DFT results

At the dielectric-dependent r²SCAN hybrid on r²SCAN geometries level, Ga_Si at the Si core of the basal-plane 90° Shockley partial dislocation in silicon carbide (P6_3mc, No. 186) (4H polytype, Burgers vector 1/3⟨1-100⟩, line along ⟨11-20⟩, glide plane (0001), core structure: glide set, with the double-period reconstruction, one defect per 12.3 Å of line) (remark: the same calculation in r2SCAN missed its lab check in Si) shows a binding energy to the dislocation (positive if they attract, charge -1) of 0.56 eV.